half-Heusler BiNiZr, r2SCAN structure / r2SCAN + spin-orbit coupling / ρ₀ × λ, isotropic constant electron mean free path: 14.1 ×10⁻¹⁶ Ω m²
Sc2Ni intermetallic (space group Fd-3m), r2SCAN structure / PBEsol / ρ₀ × λ, isotropic constant electron mean free path: 69.5 ×10⁻¹⁶ Ω m²
yttrium osmium boride YOsB4 (space group Pbam), r2SCAN structure, axes c < a < b / HSE06 / a-axis ρ₀λ figure of merit in the constant-mean-free-path approximation: 29.0 ×10⁻¹⁶ Ω m² / ρ₀λ product along b (constant mean free path approximation): 35.1 ×10⁻¹⁶ Ω m² / resistivity–mean free path product for transport along c, constant-λ approximation: 39.7 ×10⁻¹⁶ Ω m² / ratio λ/⟨σ⟩ of mean free path to direction-averaged conductivity (constant λ): 34.0 ×10⁻¹⁶ Ω m²
SrSn3 intermetallic (space group R-3m), r2SCAN structure / r2SCAN + spin-orbit coupling / a-axis ρ₀λ figure of merit in the constant-mean-free-path approximation: 30.0 ×10⁻¹⁶ Ω m² / resistivity–mean free path product for transport along c, constant-λ approximation: 27.9 ×10⁻¹⁶ Ω m² / ratio λ/⟨σ⟩ of mean free path to direction-averaged conductivity (constant λ): 29.3 ×10⁻¹⁶ Ω m²
PdPb2 intermetallic (space group I4/mcm), r2SCAN structure / r2SCAN + spin-orbit coupling / a-axis ρ₀λ figure of merit in the constant-mean-free-path approximation: 13.5 ×10⁻¹⁶ Ω m² / resistivity–mean free path product for transport along c, constant-λ approximation: 16.1 ×10⁻¹⁶ Ω m² / ratio λ/⟨σ⟩ of mean free path to direction-averaged conductivity (constant λ): 14.3 ×10⁻¹⁶ Ω m²
CaGa2 (space group P63/mmc), r2SCAN structure / HSE06 / a-axis ρ₀λ figure of merit in the constant-mean-free-path approximation: 69.1 ×10⁻¹⁶ Ω m² / resistivity–mean free path product for transport along c, constant-λ approximation: 139 ×10⁻¹⁶ Ω m² / ratio λ/⟨σ⟩ of mean free path to direction-averaged conductivity (constant λ): 83.0 ×10⁻¹⁶ Ω m²
Sr3Ag2 intermetallic (space group R-3), r2SCAN structure / r2SCAN / a-axis ρ₀λ figure of merit in the constant-mean-free-path approximation: 34.7 ×10⁻¹⁶ Ω m² / resistivity–mean free path product for transport along c, constant-λ approximation: 25.2 ×10⁻¹⁶ Ω m² / ratio λ/⟨σ⟩ of mean free path to direction-averaged conductivity (constant λ): 30.8 ×10⁻¹⁶ Ω m²
hafnium diantimonide (space group P4/nmm), r2SCAN structure / PBEsol / a-axis ρ₀λ figure of merit in the constant-mean-free-path approximation: 14.2 ×10⁻¹⁶ Ω m² / resistivity–mean free path product for transport along c, constant-λ approximation: 47.4 ×10⁻¹⁶ Ω m² / ratio λ/⟨σ⟩ of mean free path to direction-averaged conductivity (constant λ): 18.5 ×10⁻¹⁶ Ω m²